| formula | symmetry | system | functional | result |
|---|---|---|---|---|
| La2Nb2O5S2 | I4/mmm | neutral interstitial boron atom, 33-atom supercell | optB88-vdW | average DOS within approximately ±0.4 eV of the Fermi level 0.112 states/eV per atom |
| HfZrVTe2Se4 | P1 | - | rVV10 | average DOS within approximately ±0.4 eV of the Fermi level 0.506 states/eV per atom; near-EF spin polarization 60.19 %; maximum site-projected spin moment 1.453 μB; HfZrVTe6–HfZrVSe6 mixing energy (R3 endmembers as reference) 6.021 meV/atom |
| Pt2B | P63/mmc | Ru substituting for Pt, 1 in 16 | DFT (LDA) | average DOS within approximately ±0.4 eV of the Fermi level 0.530 states/eV per atom |
| MgSn4Se5 | C2/m | iodine-on-selenium substitution (site 2 of 3), 1 of 15 replaced | DFT-PBEsol | average DOS within approximately ±0.4 eV of the Fermi level 0.161 states/eV per atom |